DFT results

Q: What does DFT-r2SCAN give for a C-for-B substitution in YIr₄B₄ (yttrium iridium boride) (space group P4₂/n) (substitution level 1/16)?
A: The ΔE_sub is 2.28 eV.

Q: What does DFT-HSE06 give for a P-for-As substitution in As₃HSr₅ (space group P6₃/mcm) (substitution level 1/12) (remark: doubtful: it includes the strain energy of another functional's geometry)?
A: The ΔE_sub is 0.28 eV.

Task: estimate the DFT-PBEsol result for an I-for-Se substitution in Cd₄SSe₂Te (space group I4̄2m) (substitution level 1/8).
Answer: ΔE_sub 0.79 eV

Q: What does DFT-PBEsol give for a Ta-for-vanadium substitution in Zr₂V₃Cr intermetallic (space group R3̄m) (substitution level 1/12)?
A: The ΔE_sub is 0.11 eV.

Task: estimate the r²SCAN+SOC result for Lu substituting for Ca in orthorhombic CaTiO3 (space group Pnma) (1 in 8).
Answer: ΔE_sub -0.70 eV

Task: estimate the DFT-HSE06 result for a Hf-for-vanadium substitution in VMo₇ intermetallic (space group R3̄m) (substitution level 1/4) (remark: doubtful: it includes the strain energy of another functional's geometry).
Answer: ΔE_sub 0.45 eV

Task: estimate the DFT-r2SCAN result for W substituting for Ti (site 3 of 3) in Ti3PtSi4 (space group Pm) (1 in 12).
Answer: ΔE_sub 1.65 eV

Task: estimate the r²SCAN+D3(BJ)-ATM+SOC result for a Zr-for-Ti substitution (site 2 of 2) in C₂NTi₃ (space group C2/m) (substitution level 1/15) (remark: doubtful: it includes the strain energy of another functional's geometry).
Answer: ΔE_sub 0.58 eV

Q: What does DFT-PBEsol give for a Pb-for-vanadium substitution (6-fold site) in V₃B₂ (vanadium boride) (space group P4/mbm) (substitution level 1/18)?
A: The ΔE_sub is 6.90 eV.

Q: What does DFT-HSE06 give for a Pd-for-Pt substitution (site 1 of 4) in Mg₂ZrPt₉ intermetallic (space group P4/mmm) (substitution level 1/18)?
A: The ΔE_sub is 0.24 eV.

Task: estimate the SOGGA result for a Zn-for-Ga substitution in Ga₂Ti₂O₇ (gallium titanium oxide) (space group P2₁/c) (substitution level 1/8) (remark: doubtful: it includes the strain energy of another functional's geometry).
Answer: ΔE_sub 3.11 eV

Task: estimate the mBEEF result for a Ge-for-Al substitution (next to 6 Al, 2 Pt and 6 Ru) in Ru₃PtAl₄ intermetallic (space group Pmmm) (substitution level 1/16) (remark: doubtful: it includes the strain energy of another functional's geometry).
Answer: ΔE_sub 0.79 eV